compound  space group  system  theory  result
36H-carborundum  P3m1, trigonal  (0001) biaxial strain, ε = -0.75%  MEAM (force field)  energy relative to the unstrained cell 2.100 meV/atom; mean in-plane stress, positive in tension -4.362 GPa
orthorhombic CH<sub>4</sub>N<sub>2</sub>Se  Pmc2<sub>1</sub>, orthorhombic  strained +3.6% in shear between [100] and [001]  PET-OMat-S+D3(BJ) (machine-learned potential)  energy relative to the unstrained cell 0.117 meV/atom; shear stress -0.033 GPa
trigonal ordered Ga<sub>0.625</sub>Al<sub>0.375</sub>Te<sub>0.125</sub>Se<sub>0.875</sub>  P3m1, trigonal  (0001) biaxial strain, ε = -2.25%  rev-vdW-DF2  energy relative to the unstrained cell 9.266 meV/atom; mean in-plane stress, positive in tension -2.589 GPa
orthorhombic IrCoRhAl<sub>4</sub>  Amm2, orthorhombic  (001) biaxial strain, ε = +1%  PET-OMat-S (machine-learned potential)  energy relative to the unstrained cell 2.624 meV/atom; mean in-plane stress, positive in tension 2.868 GPa